Within r2SCAN+D3(BJ), monoclinic La2AsBr2 [C2/m] is found to have a lattice constant a of 7.474 Å, a lattice constant b of 4.321 Å, a lattice constant c of 10.04 Å, a density of 5.249 g/cm³, a mean distance to the nearest neighbour of 3.041 Å and a mean distance from As to its 6 nearest neighbours of 3.009 Å.
orthorhombic strontium peroxide [Cmcm] (under biaxial strain of +1% in the (001) plane) was studied in r2SCAN (remark: doubtful: two programs disagree under PBEsol), where its lattice constant a equals 5.229 Å and its lattice constant b equals 8.320 Å.
Within r2SCAN, In2Se [P-3m1] (-1% biaxial strain in the (11-20) plane) is found to have a lattice constant a of 4.111 Å, a lattice constant c of 5.497 Å, a density of 6.316 g/cm³, a mean distance to the nearest neighbour of 2.917 Å, a shortest distance from In to its first shell of neighbours of 2.917 Å and a longest distance from In to its first shell of neighbours of 3.155 Å. Measurements on unstrained In2Se (phase not stated) find a density of 6.17 g/cm³.
rhombohedral Pb7S5SeTe [R3m] was studied in PBEsol, where its lattice constant a equals 4.247 Å, its lattice constant c equals 72.78 Å, its density equals 7.962 g/cm³ and its mean distance to the nearest neighbour equals 2.981 Å.